According to transition-state theory with Eckart tunneling on ωB97M-V//ωB97X-D3(BJ), the oxidative insertion of Ru(dmbd)(CO)2 into PH3 affording RuH(dmbd)(PH2)(CO)2 in the gas phase (dmbd: 2,3-dimethylbutadiene) (remark: this method missed its lab check on rates; a lower saddle may exist; overstated, as the saddle lies below the reactants; may be far slower at low pressure; the pair may be trapped as a complex) has a log₁₀ of the rate coefficient in cm³ molecule⁻¹ s⁻¹ at 100 °C in the high-pressure limit of -9.5, a log₁₀ of the rate coefficient in cm³ molecule⁻¹ s⁻¹ at 200 °C in the high-pressure limit of -9.9, a log₁₀ of the rate coefficient in cm³ molecule⁻¹ s⁻¹ at 300 °C in the high-pressure limit of -10.5 and a log₁₀ of the rate coefficient in cm³ molecule⁻¹ s⁻¹ at 400 °C in the high-pressure limit of -10.9.

At the transition-state theory with Eckart tunneling on r2SCAN-D4//ωB97X-D3(BJ) level, the gas-phase reaction Mo(MeCp)(CO)2(NO) + SiH(OSiH3)3 → MoH(CO)2(NO) + Si(OSiH3)3(cyclo[C(CH3)CHCHCHCH]) (second reactant: a molecular model of a hydride; surface modeled: silica) (remark: not checked against measurements) shows a log₁₀ of the rate coefficient in cm³ molecule⁻¹ s⁻¹ at 100 °C in the high-pressure limit of -49.4, a log₁₀ of the rate coefficient in cm³ molecule⁻¹ s⁻¹ at 200 °C in the high-pressure limit of -41.8, a log₁₀ of the rate coefficient in cm³ molecule⁻¹ s⁻¹ at 300 °C in the high-pressure limit of -37.5 and a log₁₀ of the rate coefficient in cm³ molecule⁻¹ s⁻¹ at 400 °C in the high-pressure limit of -34.4.